CH3OH adsorbed on Mo(321) in the presence of 1.2 preadsorbed ethylbenzene molecules per nm², 1.67 nm² cell, PhEt: ethylbenzene | RPBE//rev-vdW-DF2 (remark: the same calculation in rev-vdW-DF2 missed its lab check on clean surfaces) | adsorption energy (negative if bound): -0.20 eV